Calculated properties

* hydrogen-terminated silicon (111) with one hydrogen atom on every surface atom, band of the antisymmetric C-H stretch of CH3 bonded to Si (6 modes per cell) at the reacting site after the step Si-H* + SiMe3(NMe2) → Si-SiMe3* + HNMe2, lateral cell size 1.2 nm²: r²SCAN+rVV10 (remark: the product may have lower forms) mean length of the stretching bonds 1.093 Å, Cartesian force constant between the bond's two atoms (along the bond) 30.3 eV/Å²
* SiO$_2$(101) (α-cristobalite, 4.9 single silanols/nm²), band of the O-H stretch of weakly hydrogen-bonded OH bonded to Si (the higher in wavenumber of 2 such; one mode per cell) at the reacting site before the step Hf-O-H* + ZrCl4 → Hf-O-ZrCl3* + HCl (earlier: HfCl4 binds at O-H and loses Cl as HCl, then H2O replaces the grafted group's Cl with OH, releasing HCl (three times)), lateral cell size 1.6 nm²: r²SCAN+rVV10 mean length of the stretching bonds 0.966 Å, Cartesian force constant between the bond's two atoms (along the bond) 48.3 eV/Å², hydrogen-bond length from H to O 2.46 Å
* NH$_2$/NH-terminated β-Si$_3$N$_4$(0001) (6.0 NH$_2$ nm⁻², 6.0 NH nm⁻²), band of the symmetric Si-N stretch of NH bonded to two Si (mixed with the rock of CH3 bonded to Si; symmetric Si-C stretch of CH3 bonded to Si; one mode per cell) at the reacting site after the step N-H* + SiMe2(NMe2)2 → N-SiMe2(NMe2)* + HNMe2, lateral cell size 1.5 nm²: PBEsol (remark: the product may have lower forms) mean length of the stretching bonds 1.727 Å
* aminated monoclinic HfO2(001), with 3.8 bridging NH2 and 3.8 bridging OH per nm², band of the antisymmetric N-H stretch of NH2 bonded to two Hf (4 modes per cell), 1.1 nm² cell: PBEsol mean length of the stretching bonds 1.024 Å
* hydroxylated α-Al$_2$O$_3$(1$\bar{1}$02) slab bearing 4.1 terminal and 4.1 bridged OH per square nanometer of surface, band of the O-H stretch of OH bonded to Al (5 modes per cell), lateral cell size 1.2 nm²: rev-vdW-DF2 mean length of the stretching bonds 0.969 Å
* Ge(100)-(2×1), with one OH and one H on each dimer, and every OH on the same side of the row, band of the Mo-Cl stretch of Cl bonded to Mo (mixed with the skeletal bend at Mo bonded to Cl and three O; one mode per cell) at the reacting site after the step O-H* + MoO2Cl2 → O-MoO2Cl* + HCl, 1.3 nm² cell: r²SCAN+rVV10 (remark: the product may have lower forms) mean length of the stretching bonds 2.304 Å, Cartesian force constant between the bond's two atoms (along the bond) 13.0 eV/Å², share of the named motion in the band 56 %